Simulation summary

r2SCAN+SOC run on LaIrAg in Imma, on the lattice of LaIrCu finished: density of states within about 0.2 eV of the Fermi level = 0.414 states/eV per atom